{"compound": "Ba2Pd6AlSb", "space_group": "R-3m", "system": "(11-20) surface, 6.8 Å film", "method": "optB88-vdW", "remark": "doubtful: the cells may differ in a second way, such as a distortion that only some of them made, so their differences needn't come from the stated change", "density of states within about 0.2 eV of the Fermi level [states/eV per atom]": 0.464}
{"compound": "MnFe2CoPt2", "space_group": "P4mm", "system": "(110) surface, 7.4 Å film", "method": "rMS-RPBEl", "remark": "doubtful", "density of states within about 0.2 eV of the Fermi level [states/eV per atom]": 0.869, "spin polarisation near the Fermi level [%]": -33.62, "largest spin moment on one atom [μB]": 3.687}